We ran PBEsol on r2SCAN+rVV10 geometries on a Pca2_1 Hf<sub>0.5</sub>Zr<sub>0.5</sub>O<sub>2</sub> (101) slab in vacuum (8 cation layers) (1 HF adsorbed for every 37 Å² of each face, alternately stacked Hf and Zr planes, polar direction parallel to c) (remark: not checked against measurements) and found that its parent bulk phase energy with the monoclinic (P21/c) bulk set to zero is 55.2 meV per cation.
When a free-standing (100) film of 6 cation layers cut from cubic (Fm-3m) HfO2 (with 2 H2O taken up on each face per 25 Å² cell) is calculated with LDA on r2SCAN+rVV10 geometries (remark: not checked against measurements), the parent bulk phase energy with the monoclinic (P21/c) bulk set to zero is 166.0 meV per cation.
We ran r2SCAN+rVV10 on a Pca2_1 ZrO<sub>2</sub> (101) slab in vacuum (8 cation layers) (c as the polar axis, 3 surface oxygen exchanged one-for-one for NH on each side per 37 Å² cell) (remark: not checked against measurements) and found that its parent bulk phase energy with the monoclinic (P21/c) bulk set to zero is 34.8 meV per cation.